crystal	functional	shortest Si(adsorbate)–Si(surface) bond length [Å]	minimum bond length from adsorbed-species silicon to surface titanium [Å]	C–H bond length in the adsorbate [Å]	C–Si bond length in the adsorbate [Å]
SiCH3(ads) on TiSi2(021) (C49 structure, Si termination, a < c < b)	rev-vdW-DF2	2.56	2.69	1.10	1.89